Computed values

| Crystal | Symmetry | System | Method | Remark | Result |
|---|---|---|---|---|---|
| Cu4La2Ge3As | P4mm | Zn(Ge) defect (site 1 of 3), 1 in every 9 substituted | SG4 | doubtful: it includes the strain energy of another functional's geometry | energy of substitution 0.89 eV |
| ZnNaKSe2 | C2/c | (001) facet, thickness t = 8.1 Å | DFT (r2SCAN) | - | IP 4.80 eV |
| α-UNa2O4 | - | (100) facet, thickness t = 5.7 Å | DFT-PBEsol | - | theoretical direct band gap 2.069 eV |
| Rh4Mo | I4/m | - | SevenNet-l3i5 (machine-learned potential) | - | lowest ω_opt(Γ) (< 0 if imaginary) 108.6 1/cm |
| LaZrSbO6 | P312 | (11-20) surface, 5.4 Å film | hybrid DFT (HSE06) | - | ⟨dNN⟩ 1.955 Å; extent of the slab's atomic coordinates along the surface normal 4.552 Å; minimum interatomic distance 1.856 Å |
| ordered Rb0.5K0.5Ba2BiO5 | C2/m | - | DD-r2SCANH | - | theoretical band-gap energy 4.12 eV |
| Al2Cu2PtRhTi2 | P-4m2 | - | r2SCAN-L | - | electronic DOS in a window of about ±0.4 eV centered on the Fermi energy 0.561 states/eV per atom |
| SrPtZn | P-6m2 | - | DFT-PBEsol | - | ΘD (elastic) 199.3 K |
| Cu10PtAg | I4/mmm | - | r2SCAN+SOC | - | electronic DOS in a window of about ±0.4 eV centered on the Fermi energy 0.274 states/eV per atom; excess enthalpy over a mechanical mixture of P4/mmm AgCu5 and P4/mmm PtCu5 0.558 meV atom⁻¹ |
| Mg2SeTe | I-42d | (110) surface, 13.1 Å film | optB86b-vdW | - | IP 6.04 eV |
| VHf3C4 | Pm-3m | - | DFT-PBEsol | - | electronic DOS in a window of about ±0.4 eV centered on the Fermi energy 0.353 states/eV per atom |
| Al2PtIr2MnHf2 | P-4m2 | - | vdW-DF3-opt1 | - | volume per atom 15.2 Å3/atom |